DFT results

| crystal | system | functional | remark | mean internuclear distance r of the bonds taking part in the stretch [Å] |
|---|---|---|---|---|
| Q³ α-cristobalite SiO₂(101) surface (4.9 SiOH nm⁻²) | band of the O-C stretch of CH3 bonded to O (one mode per cell) at the reacting site after the step O-H* + Hf(MeCp)2Me(OMe) → O-Hf(MeCp)Me(OMe)* + MeCpH, cell area 1.6 nm² | DFT-PBEsol | the product may have lower forms | 1.412 |